{"formula": "bare W(110)", "case": "surface W atom (bonded to 10 W, and to Hf and I of the adsorbate; level with the adsorbate-free surface's top heavy atom; one of 4 alike) beside intact adsorbed HfI4, coverage 0.88 per nm²", "xc": "r²SCAN+rVV10", "remark": "partly dissociated, with a bond stretched by over 18%", "shortest W-W bond distance [Å]": 2.68, "upper end of the W–W bond-length range [Å]": 3.22, "r(W_surf–Hf_ads) [Å]": 2.75, "r(W_surf–I_ads) [Å]": 2.89}